Calculated properties

* Co1 P4 (Immm), at 3 GPa: DFT-PBEsol longest distance from Co to its first shell of neighbours 2.308 Å, change in volume -5.762 %
* Fe4Co (Fmmm), -1% biaxial strain in the (001) plane: DFT-PBEsol longest distance from Co to its first shell of neighbours 2.419 Å, strain normal to the (001) plane 0.719 %
* Co1 Ru3 (Imm2), +3% uniaxial strain along [010]: DFT-PBEsol longest distance from Co to its first shell of neighbours 2.638 Å, mean transverse strain -0.789 %
* B1 Co1 (Pnma), -1% uniaxial strain along [100]: DFT-PBEsol longest distance from Co to its first shell of neighbours 2.117 Å, mean transverse strain 0.312 %
* Co1 Hf2 Ni2 Si4 (Imm2), at 10 GPa: DFT-PBE longest distance from Co to its first shell of neighbours 2.815 Å, change in volume -10.99 %
* CoPdSi2 (P21), -1% biaxial strain in the (001) plane: DFT-PBEsol longest distance from Co to its first shell of neighbours 2.869 Å, strain normal to the (001) plane 1.388 %
* FeCoB2 (Pmc21), +0.8% uniaxial strain along [001]: DFT-PBE longest distance from Co to its first shell of neighbours 2.141 Å, mean transverse strain -0.251 %
* Co1 Ni1 Pt2 Si4 (Pm), -3% uniaxial strain along [001]: DFT-PBEsol longest distance from Co to its first shell of neighbours 2.419 Å, mean transverse strain 1.046 %
* Co3Ni2Si10 (C2/m), -3% biaxial strain in the (001) plane: DFT-PBEsol longest distance from Co to its first shell of neighbours 2.300 Å, strain normal to the (001) plane 2.978 %
* B4 Co2 Fe1 Ni1 (Pm), -2% biaxial strain in the (010) plane: DFT (LDA) longest distance from Co to its first shell of neighbours 2.126 Å, strain normal to the (010) plane 1.982 %
* Co1 Ge1 Ni1 Si1 (Pmn2$_{1}$), -3.6% biaxial strain in the (001) plane: DFT-PBE (remark: doubtful) longest distance from Co to its first shell of neighbours 2.872 Å
* Co2 Fe3 Ti1 (Cmmm), -3% biaxial strain in the (010) plane: DFT-PBE (remark: doubtful) longest distance from Co to its first shell of neighbours 2.862 Å, strain normal to the (010) plane 2.315 %